DFT results

| Crystal | System | Theory | Remark | Energy of the proposed path's top less that on the clean surface, both relative to the gas [eV] |
|---|---|---|---|---|
| reaction Ir(C2H4)2(Cp)* → Ir(C2H4)(Cp)* + C2H4* on Ir(111) precovered with 1.2 (Cp) per nm² | 1.61 nm² of surface per periodic cell | optB88-vdW//rev-vdW-DF2 | the same calculation in rev-vdW-DF2 missed its lab check on clean surfaces' barriers; no saddle was found on the path; it binds differently on the clean surface; the clean surface's value is doubtful | 0.51 |
| cleavage of RuF5* into RuF4* and F* on CsCl-structured RuSi(110) with Ru/Si termination and 14.4 preadsorbed Si per nm² | periodic surface cell of 0.97 square nanometres | r2SCAN+rVV10//rev-vdW-DF2 | the same calculation in rev-vdW-DF2 missed its lab check on clean surfaces' barriers; no saddle was found on the path; the clean surface's value is doubtful; further bonds break past the saddle | -1.60 |